* monoclinic AgGaCl5 (C2/c): r²SCAN+rVV10 net magnetic moment 0.00 μB per atom